Computed values

1. Pca2₁ ZrO2 with 18.8% Sb on cation sites, compensated by vacancies on 4.69% of O sites, stress-free, one quasi-random Zr26Sb6O61 cell, single domain, axis 1 the long one and 3 along the polarization as counted from fluorite: HSE (remark: not checked against measurements) elastic constant C44 74 GPa, elastic constant C55 31 GPa, elastic constant C66 86 GPa
2. WAl5 in P6322, (10-11) surface, outer planes as cut: Al/W/Al/W at depths of 0.0/0.3/0.6/0.9 Å: rev-vdW-DF2 (remark: not checked against measurements) surface energy (at mid-range chemical potentials) 2.53 J/m2, surface energy (Al-poor limit) 2.45 J/m2, surface energy (Al-rich limit) 2.61 J/m2